AuGe2 (C2/c, No. 15) / r2SCAN meta-GGA / second-order elastic constant C44 25.4 GPa / second-order elastic constant C55 35.8 GPa / second-order elastic constant C66 7.7 GPa / second-order elastic constant C15 -12.9 GPa / second-order elastic constant C25 -27.8 GPa / second-order elastic constant C35 -35.4 GPa
CdZn2O3 (Cc, No. 9) / r2SCAN meta-GGA / second-order elastic constant C44 28.6 GPa / second-order elastic constant C55 24.9 GPa / second-order elastic constant C66 38.3 GPa / second-order elastic constant C15 19.8 GPa / second-order elastic constant C25 -15.2 GPa / second-order elastic constant C35 0.8 GPa
Ti4Mo3Pd (Pmmm, No. 47) / r2SCAN meta-GGA / second-order elastic constant C44 75.1 GPa / second-order elastic constant C55 38.4 GPa / second-order elastic constant C66 36.7 GPa
NdCuGa3 (I4mm, No. 107) / r2SCAN meta-GGA / second-order elastic constant C11 149 GPa / second-order elastic constant C12 45.5 GPa / second-order elastic constant C13 73.6 GPa / second-order elastic constant C33 140 GPa / second-order elastic constant C44 59.1 GPa / second-order elastic constant C66 56.1 GPa
IrGe4 (Ccce, No. 68) / r2SCAN meta-GGA / second-order elastic constant C11 255 GPa / second-order elastic constant C12 71.4 GPa / second-order elastic constant C13 40.1 GPa / second-order elastic constant C22 156 GPa / second-order elastic constant C23 64.7 GPa / second-order elastic constant C33 233 GPa
InTe (C2/m) / r2SCAN+rVV10 / second-order elastic constant C44 16.9 GPa / second-order elastic constant C55 27.3 GPa / second-order elastic constant C66 23.1 GPa / second-order elastic constant C15 4.4 GPa / second-order elastic constant C25 -14.3 GPa / second-order elastic constant C35 5.1 GPa
Ca2ZnAl (Fm-3m, No. 225) / r2SCAN meta-GGA / second-order elastic constant C11 50.9 GPa / second-order elastic constant C12 31.9 GPa / second-order elastic constant C44 43.1 GPa
La3ZnO (Cmcm, No. 63) / r2SCAN+rVV10 / second-order elastic constant C44 24.3 GPa / second-order elastic constant C55 32.0 GPa / second-order elastic constant C66 23.4 GPa